DFT results

PBEsol run on V6Ni3Pt (Amm2) (remark: doubtful: the cell and its end members may not have kept one structure) finished: excess enthalpy over a mechanical mixture of I4/mmm V₃Ni₂ and I4/mmm V₃Pt₂ = -3.922 meV atom⁻¹